DFT results

trigonal NaAl$_3$Si$_2$F$_{18}$ (P-3m1, trigonal) by r²SCAN -> shear modulus μ 24 GPa, modulus of elasticity 55 GPa
rhombohedral CsSc$_3$Sb$_2$Te$_2$ (R-3m, rhombohedral) by r2SCAN+rVV10 -> shear modulus μ 28 GPa, modulus of elasticity 70 GPa
hexagonal Fe$_6$Sb$_3$As (P6$_3$/m, hexagonal) by r²SCAN -> shear modulus μ 17 GPa, modulus of elasticity 47 GPa
CaCoGa5 (P4/mmm) by r²SCAN -> shear modulus μ 54 GPa, modulus of elasticity 132 GPa
monoclinic RuIrSb$_2$Te$_2$ (P2$_1$, monoclinic) by r²SCAN -> shear modulus μ 45 GPa, modulus of elasticity 121 GPa
monoclinic Zn$_3$Al$_6$SiP$_4$Se$_8$ (P2, monoclinic) by r²SCAN -> shear modulus μ 35 GPa, modulus of elasticity 87 GPa
InTi3N2 (P63/mmc) by r²SCAN -> shear modulus μ 119 GPa, modulus of elasticity 292 GPa
tetragonal NaGd$_2$Os$_5$Si$_5$ (P4/nmm, tetragonal) by r²SCAN -> shear modulus μ 62 GPa, modulus of elasticity 156 GPa
hexagonal Sr$_5$(AsO$_4$)$_3$F (P6$_3$/m, hexagonal) by r²SCAN -> shear modulus μ 36 GPa, modulus of elasticity 93 GPa
tetragonal Hf$_2$Zn$_2$GeSi (I4mm, tetragonal) by r²SCAN -> shear modulus μ 63 GPa, modulus of elasticity 163 GPa
chalcopyrite InGaP2 (I-42d) by r²SCAN -> shear modulus μ 44 GPa, modulus of elasticity 112 GPa
monoclinic TiNb$_3$Se$_2$ (C2/m, monoclinic) by r²SCAN -> shear modulus μ 54 GPa, modulus of elasticity 140 GPa
LiTi3CN3 (Pm-3m) by r²SCAN -> shear modulus μ 199 GPa, modulus of elasticity 475 GPa
FeAsO3 (Pnma) by r2SCAN+U -> shear modulus μ 80 GPa, modulus of elasticity 203 GPa
cubic Mg$_3$Ga$_8$Al$_2$Sn$_3$P$_{16}$ (P23, cubic) by r²SCAN -> shear modulus μ 44 GPa, modulus of elasticity 110 GPa
BaPb2F6 (I4/mmm) by r2SCAN+U -> shear modulus μ 25 GPa, modulus of elasticity 66 GPa
monoclinic GeNb$_2$Mo$_2$S$_8$ (P2$_1$/c, monoclinic) by r2SCAN+rVV10 -> shear modulus μ 48 GPa, modulus of elasticity 117 GPa
CuPt-ordered Ga$_2$AsP by r²SCAN -> shear modulus μ 52 GPa, modulus of elasticity 129 GPa
Mg6GeSe8 (Fm-3m) by r2SCAN+rVV10 -> shear modulus μ 40 GPa, modulus of elasticity 98 GPa
orthorhombic Cu$_2$ZnSiSe$_4$ (Pmn2$_1$, orthorhombic) by r²SCAN -> shear modulus μ 31 GPa, modulus of elasticity 82 GPa
monoclinic NaInZrTeSe$_6$ (C2, monoclinic) by r2SCAN+rVV10 -> shear modulus μ 17 GPa, modulus of elasticity 42 GPa
monoclinic GeSi$_{11}$C$_{12}$ (Pm, monoclinic) by r2SCAN+rVV10 -> shear modulus μ 197 GPa, modulus of elasticity 459 GPa
tetragonal CdZn$_2$Sn$_3$N$_6$ (I-4, tetragonal) by r2SCAN+rVV10 -> shear modulus μ 60 GPa, modulus of elasticity 158 GPa
rhombohedral ZrAs (R3m, rhombohedral) by PBEsol -> shear modulus μ 70 GPa, modulus of elasticity 178 GPa
monoclinic In$_2$GaAl$_9$Sb$_{12}$ (Pm, monoclinic) by r2SCAN+rVV10 -> shear modulus μ 30 GPa, modulus of elasticity 77 GPa
rhombohedral SrO (R-3m, rhombohedral) by r²SCAN -> shear modulus μ 50 GPa, modulus of elasticity 127 GPa [experiment: SrO (Fm-3m): Young's modulus = 146.9 GPa (240 K, Hill average of single-crystal elastic constants); SrO (cubic, Fm-3m): shear modulus = 59 GPa (polycrystal, 293 K)]
tetragonal TaPt$_5$Al (P4/mmm, tetragonal) by r²SCAN -> shear modulus μ 104 GPa, modulus of elasticity 272 GPa
orthorhombic Rb$_2$TiO$_3$ (Cmcm, orthorhombic) by r²SCAN -> shear modulus μ 28 GPa, modulus of elasticity 71 GPa
cubic Ca$_3$BiI$_3$ (Pm-3m, cubic) by r2SCAN+rVV10 -> shear modulus μ 19 GPa, modulus of elasticity 48 GPa
ScPdSn (F-43m) by PBEsol -> shear modulus μ 33 GPa, modulus of elasticity 89 GPa
Zr15WO9N16 (P1) by r²SCAN -> shear modulus μ 100 GPa, modulus of elasticity 258 GPa
tetragonal CuSc$_7$Zr$_8$N$_{16}$ (I4/mmm, tetragonal) by r²SCAN -> shear modulus μ 165 GPa, modulus of elasticity 403 GPa